| compound | symmetry | case | functional | remark | result |
|---|---|---|---|---|---|
| Ca2Al2Sn2O9 | Pbcn | Cr on Sn's site | r²SCAN with HSE06 band edges | - | (+/2+) double donor level above the valence band 0.99 eV; (+/2+) double donor level below the conduction band 3.84 eV; (0/+) donor level above the valence band 1.79 eV; (0/+) donor level below the conduction band 3.04 eV; (-/0) acceptor level above the valence band 2.92 eV; (-/0) acceptor level below the conduction band 1.91 eV |
| C₂₈H₁₆Cu₂FeN₁₂ | #2 | Si_N, Wyckoff position 2i (0.12, 0.09, 0.86) | HSE06 hybrid DFT | - | (-/0) acceptor level above the valence band 1.71 eV; (-/0) acceptor level below the conduction band 1.01 eV |
| ZrS₂ | #186 | N_S, 2a position with (x, y, z) = (0, 0, 0.12) | r²SCAN+rVV10 with HSE06 band edges | further charges may be stable | (-/+) transition level above the valence band 0.04 eV; (-/+) transition level below the conduction band 1.74 eV |
| ZnSiAsP | Cc | C on P's site | r²SCAN with HSE06 band edges | - | (-/0) acceptor level above the valence band 0.03 eV; (-/0) acceptor level below the conduction band 1.78 eV |
| Al₂TeSe₂ | #109 | Te_Se | r²SCAN+rVV10 with HSE06 band edges | further charges may be stable | (2-/0) transition level above the valence band 3.10 eV; (2-/0) transition level below the conduction band 0.19 eV |
| BaAl2O4 | P6322 | O vacancy, site 2c at 1/3 2/3 0.25 | DD-RSH-CAM | further charges may be stable; The perfect crystal gains by a distortion that a defect or a carrier set off in another calculation, so it is probably unstable at 0 K, and these numbers are for the undistorted form | (+/2+) double donor level above the valence band 4.34 eV; (+/2+) double donor level below the conduction band 3.48 eV; (0/+) donor level above the valence band 4.78 eV; (0/+) donor level below the conduction band 3.04 eV |
| CuZn₃InS₅ | #1 | Co_Zn, 1a position with (x, y, z) = (0.0, 0.2, 0.4) | r²SCAN with HSE06 band edges | further charges may be stable | (-/0) acceptor level above the valence band 2.15 eV; (-/0) acceptor level below the conduction band 0.02 eV |
| Mg₂InSbN₄ | #31 | W_Sb | HSE06 hybrid DFT | - | (0/+) donor level above the valence band 2.21 eV; (0/+) donor level below the conduction band 0.03 eV |
| bixbyite In₂O₃ | #206 | C_O-Hf_In | PBE0 | C_O–Hf_In(+7) may not be converged; the host may rearrange around C_O–Hf_In(+5); C_O–Hf_In(+5) may not be converged | (5+/7+) transition level above the valence band 1.38 eV |
| InGa2N3 | Cmc21 | Si on Ga's site | r²SCAN with HSE06 band edges | further charges may be stable | (0/+) donor level above the valence band 2.15 eV; (0/+) donor level below the conduction band 0.02 eV |
| Ca4Bi2O | I4/mmm | Tm on Ca's site, site 4c at 0 0.5 0 | r²SCAN+rVV10 with HSE06 band edges | 4f levels left out | (0/+) donor level above the valence band 1.42 eV; (0/+) donor level below the conduction band 0.01 eV |
| La₂ScAlO₆ | #14 | Al_Sc | HSE06 hybrid DFT | - | (0/2+) transition level above the valence band 0.51 eV; (0/2+) transition level below the conduction band 5.40 eV |
| Bi₂₅GaO₃₉ | #1 | Biᵢ | HSE06 hybrid DFT | - | (+/3+) transition level above the valence band 2.58 eV; (+/3+) transition level below the conduction band 0.84 eV |
| Tb₃ONSe₂ | #12 | Se_O | r²SCAN with HSE06 band edges | 4f levels left out | (0/2+) transition level above the valence band 1.14 eV; (0/2+) transition level below the conduction band 1.79 eV |
| Mg₅Se₄S | #71 | Seᵢ | HSE06 hybrid DFT | - | (0/+) donor level above the valence band 0.17 eV; (0/+) donor level below the conduction band 2.53 eV |
| LaSbO₄ | #14 | v_O, 4e site (0.09, 0.12, 0.33) | HSE06 hybrid DFT | further charges may be stable | (0/2+) transition level above the valence band 2.55 eV; (0/2+) transition level below the conduction band 2.41 eV |